Computed values

- antimony sesquioxide (P4₂/nmc, tetragonal): r2SCAN energy of formation -1.35 eV/atom; vs observed: Sb2O3 (phase not stated): formation enthalpy -167.4 kcal/mol